Computed values

According to MS-B86bl, Pd5Zn (space group P-62m) has an electronic density of states near the Fermi level (within about 0.2 eV) of 1.438 states/eV per atom. According to HSEsol, MnCo2Ga3 (space group P4/mmm, no. 123) has a computed electronic band gap of 0.00 eV. According to TM, a neutral gallium vacancy defect (v_Ga) (site 2 of 2) in In5Ga2As7 (space group R3m, no. 160) (simulation box of 42 atoms) (remark: doubtful: the moment doesn't fit the electron count, so bands are partly filled on this k-mesh) has a total spin magnetic moment of the cell of 1.208 μ_B and a largest local magnetic moment (spin contribution) of 0.177 μ_B. According to PBEsol, a sodium substitutional on tantalum (Na_Ta) in TaPd2 (space group Immm, no. 71) (1 of 9 replaced) has an electronic density of states near the Fermi level (within about 0.4 eV) of 0.589 states/eV per atom. According to PBEsol, Ca2TeF2 (space group Fmmm, no. 69) (remark: doubtful: it relaxed to a cell whose proportions differ from the given one's by over 8%) has a VRH shear modulus G of 31.15 GPa, a VRH Young's modulus of 79.49 GPa, a C11 of 125.8 GPa, a C12 of 23.51 GPa, a C13 of 34.19 GPa and a C33 of 98.35 GPa. According to LDA, the (100) facet of Ni2AuCu (space group I-4m2, no. 119) (3.7 Å thin film) (remark: doubtful: it includes the strain energy of another functional's geometry) has a surface energy of 2.44 J/m2. According to HSE06, a (010) film of BeZnSe2 (about 8 Å thick ({110} on the underlying cubic axes), with Te for the outermost Se) has a CBM depth below vacuum of 3.00 eV. At the r²SCAN level, a niobium substitutional on tungsten (Nb_W) in calcium tungsten oxide (space group C2/c, no. 15) (1 of 4 replaced) (remark: doubtful) shows a substitution energy E_sub of 0.82 eV. According to r2SCAN+rVV10, neutral interstitial fluorine (F_i) in Tl2VF6 (space group Fm-3m, no. 225) (simulation box of 36 atoms) has a spin polarization P close to the Fermi level of 97.65 %, a total spin magnetic moment of the cell of 3 μ_B and a largest local magnetic moment (spin contribution) of 0.749 μ_B. According to optB88-vdW, the (11-20) facet of La2BiTe (space group R-3m, no. 166) (6.9 Å thin film) (remark: doubtful: it includes the strain energy of another functional's geometry) has a surface energy of 0.93 J/m2. According to HSE06, Zr2Ir2NiCuAl2 (space group P-4m2, no. 115) has a C33 of 209.4 GPa, a C44 of 60.91 GPa and a ν_VRH of 0.409. At the r2SCAN+rVV10 level, the neutral hydrogen interstitial (H_i) in Zn4HfSnO8 (space group P2/m, no. 10) (28-site supercell, all Δμ = 0 relative to the elemental phases) shows a defect formation energy of 0.80 eV. At the PBEsol level, a neutral Y interstitial in Y3Sc3In2N8 (space group Pm) (32-atom cell, from the pure elements) shows a defect formation energy of 7.57 eV. According to HSE06, Sr2SnS3 (space group C2/c, no. 15) has a me* of 0.27 m_0. At the PBEsol+D3(BJ) level, the neutral hydrogen interstitial (H_i) in In6GaN7 (space group R-3, no. 148) (28-site supercell, all Δμ = 0 relative to the elemental phases) (remark: doubtful: it includes the strain energy of another functional's geometry) shows a defect formation energy of 0.59 eV. At the PET-OMAD-S (machine-learned potential) level, Ag3CuAl2 (space group P4mm, no. 99) shows a VRH shear modulus G of 29.61 GPa, a VRH Young's modulus of 81.48 GPa, a C11 of 145.1 GPa, a C12 of 90.16 GPa, a C13 of 101.3 GPa and a C33 of 115.5 GPa. At the OFR2 level, Mg4AlSn (space group P4/mmm, no. 123) shows an electronic density of states near the Fermi level (within about 0.4 eV) of 0.343 states/eV per atom. At the r2SCAN+rVV10 level, a manganese substitutional on tin (Mn_Sn) in RuSn2 (space group I4/mcm, no. 140) (1 of 16 replaced) shows an electronic density of states near the Fermi level (within about 0.4 eV) of 0.615 states/eV per atom, a spin polarization P close to the Fermi level of 4.94 %, a total spin magnetic moment of the cell of 3.622 μ_B and a largest local magnetic moment (spin contribution) of 4.191 μ_B. At the LDA level, the (11-20) facet of Sr2AuN (space group R3m, no. 160) (7.6 Å thin film) (remark: doubtful: the gap is so narrow that the bands may be crossed or inverted) shows a computed smallest valence-to-conduction band gap at the same k-point of 0.195 eV. According to HSE06, the (110) facet of MgCuP (space group F-43m, no. 216) (4.1 Å thin film) has a computed electronic band gap of 1.15 eV. According to r²SCAN, Mn substituting for Ni in DyNiSb2 (space group P4/nmm) (25% Mn) (remark: doubtful: the cells may be in different spin or electronic states, so their differences needn't come from the stated change) has an electronic density of states near the Fermi level (within about 0.4 eV) of 0.819 states/eV per atom, a spin polarization P close to the Fermi level of -38.17 %, a total spin magnetic moment of the cell of 22.56 μ_B and a largest local magnetic moment (spin contribution) of 4.716 μ_B. According to r²SCAN, a neutral Ti vacancy (site 1 of 2) in Ti2NAs (space group R3m) (28-atom cell) has a mean outward relaxation of the nearest neighbours around the defect of 0.105 Å and a largest host-atom relaxation distance of 0.120 Å. According to HSE06, a tantalum substitutional on titanium (Ta_Ti) in ferric titanate (space group C2/c, no. 15) (1 of 4 replaced) (remark: doubtful: it includes the strain energy of another functional's geometry) has a substitution energy E_sub of 0.94 eV. At the PBEsol level, Y2SiSe (space group R-3m, no. 166) shows a minimum optical phonon frequency ω_min at the Γ point (imaginary modes negative) of 135.6 cm⁻¹. At the r²SCAN level, a neutral nickel vacancy defect (v_Ni) in Hf2NiSi3 (space group Fmmm, no. 69) (simulation box of 36 atoms) shows an electronic density of states near the Fermi level (within about 0.4 eV) of 0.250 states/eV per atom. According to r2SCAN+rVV10, the (110) facet of TiRuFeGe (space group F-43m, no. 216) (6.2 Å thin film) (remark: doubtful) has a computed electronic band gap of 0.00 eV. At the r2SCAN+SOC level, the (010) facet of Zr5C4N (space group Immm, no. 71) (9.3 Å thin film) shows an electronic density of states near the Fermi level (within about 0.2 eV) of 0.213 states/eV per atom. At the LDA level, a zinc substitutional on gallium (Zn_Ga) (next to 1 Ga, 1 S and 2 Te) in a sheet of ordered GaTe0.5S0.5 (1 of 16 replaced) (remark: doubtful) shows a total spin magnetic moment of the cell of 0.425 μ_B and a largest local magnetic moment (spin contribution) of 0.038 μ_B. According to HSE03, the (100) facet of ZrNi5B2 (space group Immm, no. 71) (8.4 Å thin film) has a computed electronic band gap of 0.00 eV. At the r²SCAN level, Sb substituting for Ti in tetragonal SrTiO3 (space group I4/mcm) (1 in 8) (remark: doubtful: the moment doesn't fit the electron count, so bands are partly filled on this k-mesh) shows a total spin magnetic moment of the cell of 0.556 μ_B and a largest local magnetic moment (spin contribution) of 0.115 μ_B. At the r²SCAN level, Zn substituting for Ag (site 1 of 3) in Ag5Cu2 (space group R-3m) (1 in 20) (remark: doubtful) shows a substitution energy E_sub of -0.17 eV. According to r²SCAN, RuPt5 (space group P4/mmm, no. 123) has a lattice constant a of 2.750 Å, a unit cell dimension c of 11.89 Å, a mass per unit volume of 19.88 g/cm^3, a mean nearest-neighbor separation of 2.723 Å and a shortest nearest-neighbor distance of 2.695 Å.